## IrCo2Ga3 in P4/mmm, (110) surface, 8.3 Å film
PBEsol results
work function: 5.02 eV

## Au₃Pd (100) surface in No. 12, 4.7 Å film
PBE results
work function: 5.38 eV

## Nb3Te4 in P63/m, (0001) surface, 3.6 Å film
r2SCAN+rVV10 results
work function: 4.28 eV

## PdCo (112̄0) surface in No. 187, 6.6 Å film
PBEsol results
work function: 4.68 eV